DFT results

At the RPBE//r2SCAN+rVV10 level, the etch step (*O)SiF3 + HBr(g) → *OH + SiBrF3(g) (HBr breaking the last Si-O back bond; once the site has reacted with 2 HF) on α-cristobalite SiO2(101) surface with 4.9 single silanols/nm² (1.63 nm² cell) (remark: r2SCAN+rVV10 missed its lab check on barriers; a higher saddle may lie on the way; the saddle covers only a later part of the step) shows an activation barrier (from the adsorbed state) of 1.23 eV. At the HSE06-D3(BJ)//r2SCAN+rVV10 level, the reaction AsH2C(CH3)3(g) + CH3* → AsHC(CH3)3* + CH4(g) (exchange with a surface group; the molecule's H atom bonds to the surface group's C atom, and the rest of the molecule stays on the surface) at a surface Ga atom on otherwise clean GaSb(110) (a neighbouring Sb bears H, 1.58 nm² cell) (remark: not checked against measurements) shows an activation barrier (from the adsorbed state) of 1.32 eV, a transition-state energy (relative to the separated reactants) of -0.01 eV and a reverse barrier (from the adsorbed products) of 1.35 eV. At the r2SCAN+rVV10 level, the reaction N-H* + Sn(tBu)(NMe2)3 → N-Sn(tBu)(NMe2)2* + HNMe2 (first ligand exchange) on β-Si3N4(0001) terminated with 6.0 NH2 and 6.0 NH groups per nm² (1.50 nm² cell) (remark: this method missed its lab check on barriers) shows an activation barrier (from the adsorbed state) of 1.22 eV, a transition-state energy (relative to the separated reactants) of 0.20 eV and a reverse barrier (from the adsorbed products) of 0.29 eV. According to rev-vdW-DF2 on r2SCAN+rVV10 geometries, the reaction Si-C + HBr → Si-Br + H-C of one molecule with one Si-C bond in OSG network (SiCOH) of composition Si32C16O48H32 whose bridging units are 25% CH2 (at the bond with the lowest transition state found) (remark: barely checked against measurements; the glass is a bond-switching model; probably about 0.2 eV too low, to judge by coupled cluster on molecules) has an activation barrier (from the molecule's lowest state beside the bond) of 1.39 eV. According to RPBE//r2SCAN+rVV10, the reaction N-H* + MoO2Cl2 → N-MoO2Cl* + HCl (first ligand exchange) on θ-TaN(0001) terminated by a full layer of NH at the sites of the next N layer (0.89 nm² cell) (remark: r2SCAN+rVV10 missed its lab check on barriers; a higher saddle may lie on the way; a lower path may exist; a structure isn't fully relaxed; its electronic state is in doubt) has an activation barrier (from the adsorbed state) of 1.81 eV and a reverse barrier (from the adsorbed products) of 1.85 eV. According to RPBE//r2SCAN+rVV10, the reaction NH3 → NH2* + H* (dissociative adsorption) on clean (10-10) surface of GaN (0.99 nm² cell) (remark: r2SCAN+rVV10 missed its lab check on barriers) has an activation barrier (from the adsorbed state) of 0.20 eV, a transition-state energy (relative to the separated reactants) of -0.82 eV and a reverse barrier of 0.26 eV. According to rev-vdW-DF2//r2SCAN+rVV10, the reaction B(C2H5)3(g) → B(C2H5)2* + C2H5* (dissociative adsorption; B(C2H5)2 goes to the In adatom and C2H5 to the In rest atom) at an adatom and the nearest rest atom (bare In and bare In) on clean (2×2)-reconstructed InN(0001) with indium adatoms (1.30 nm² cell) (remark: r2SCAN+rVV10 missed its lab check on barriers; its electronic state is in doubt; the path was followed in a higher electronic state; the surface has already gained unpaired spins) has an activation barrier (from the adsorbed state) of 1.15 eV and an overall barrier (largest rise from any state to a later one) of 1.15 eV. According to r2SCAN+rVV10, the reaction WF6 → WF5* + F* (dissociative adsorption) on bare amorphous InGaZnO4 (1.16 nm² cell) (remark: this method missed its lab check on barriers; a lower path may exist; one patch of a glass that a learned potential made; other bonds change too) has an activation barrier (from the start of the path) of 0.21 eV, a transition-state energy (relative to the separated reactants) of -2.25 eV and a reverse barrier of 0.34 eV. According to r2SCAN+rVV10, the etch step (*Ge)2(*GeH)GeCl + HCl(g) → (*Ge)2GeCl2 + *GeH2 (HCl breaking the Ge-Ge dimer bond) on Ge(100)-(2×1), with one H on each dimer atom (1.28 nm² cell) (remark: this method missed its lab check on barriers) has an activation barrier (from the adsorbed state) of 1.50 eV, a transition-state energy (relative to the separated reactants) of 1.22 eV and a reverse barrier of 1.33 eV. According to HSE06-D3(BJ)//r2SCAN+rVV10, the reaction O-H* + TiCl4 → O-TiCl3* + HCl (first ligand exchange) on GaAs(110), outermost Ga atoms each bonded to one OH, outermost As atoms each bonded to one H (1.35 nm² cell) (remark: r2SCAN+rVV10 missed its lab check on barriers; a lower path may exist) has an activation barrier (from the adsorbed state) of 0.66 eV, a transition-state energy (relative to the separated reactants) of -0.66 eV, a reverse barrier (from the adsorbed products) of 0.54 eV and an overall barrier (largest rise from any state to a later one, desorption included) of 0.66 eV. At the r2SCAN+rVV10 level, the reaction S-S + H2 → S-H + H-S of one molecule with one S-S bond in GeS2 in non-crystalline form (at the bond with the lowest transition state found) (remark: barely checked against measurements; a learned potential made the glass; probably about 0.2 eV too low, to judge by coupled cluster on molecules) shows an activation barrier (from the molecule's lowest state beside the bond) of 2.11 eV. According to r2SCAN+rVV10, the reaction SiH2Cl2(g) → SiH2Cl* + Cl* (dissociative adsorption; SiH2Cl goes to the Ge atom and Cl to the B atom) at the two atoms of one dimer (bare Ge and bare B) on otherwise H-covered Ge(001)-2×1 (2.56 nm² cell) (remark: this method missed its lab check on barriers) has an activation barrier (from the adsorbed state) of 0.46 eV, a transition-state energy (relative to the separated reactants) of 0.09 eV and an overall barrier (largest rise from any state to a later one) of 0.46 eV. At the rev-vdW-DF2 on r2SCAN+rVV10 geometries level, the reaction As-Se + HCl → As-Cl + H-Se of one molecule with one As-Se bond in As2Se3 in non-crystalline form (at the bond with the lowest transition state found) (remark: barely checked against measurements; a learned potential made the glass; probably about 0.2 eV too low, to judge by coupled cluster on molecules; the attacked bond doesn't fully break) shows an activation barrier (from the molecule's lowest state beside the bond) of 0.54 eV. At the RPBE//r2SCAN+rVV10 level, the etch step CHF3(g) → CHF2 (on 1 Ni) + F (on 3 Ni) (CHF3 breaking its C-F bond) on bare nickel (111) facet (0.83 nm² cell) (remark: not checked against measurements) shows an activation barrier (from the adsorbed state) of 1.74 eV, a transition-state energy (relative to the separated reactants) of 1.97 eV, a reverse barrier of 1.22 eV and an overall barrier (largest rise from any state to a later one) of 1.97 eV. At the RPBE//r2SCAN+rVV10 level, the reaction PH3(g) → PH2* + H* (dissociative adsorption) at neighbouring atoms of two dimers in one row (bare Ge and bare Ge) on clean Si(001)-2x1 (2.36 nm² cell) (remark: r2SCAN+rVV10 missed its lab check on barriers; a state with two lone dangling bonds may have a lower, spin-polarized form; the adsorbed state is at another site) shows an activation barrier (from the adsorbed state) of 0.90 eV. According to HSE06-D3(BJ)//r2SCAN+rVV10, the etch step (*N)(*O)2Si(NH2) + HF(g) → (*O)2SiF(NH2) + *NH (HF breaking the Si-N back bond, with a neighbouring group of the surface as the proton's relay) on amorphous Si2N2O with 1.7 NH2, 3.4 OH and 3.4 NH per nm² (at the Si that starts bonded to O at 1.63, O at 1.64, N at 1.71 and N at 1.72 Å, whose 1.72 Å bond breaks, 1.18 nm² cell) (remark: r2SCAN+rVV10 missed its lab check on barriers; its edge-sharing tetrahedra may be unusually reactive; one patch of a glass that a learned potential made; one site of one small amorphous model; the saddle covers only part of the step; the surface is metastable, as it has a lower form) has an activation barrier (from the adsorbed state) of 0.72 eV, a transition-state energy (relative to the separated reactants) of -0.20 eV and a reverse barrier (from an intermediate) of 0.34 eV.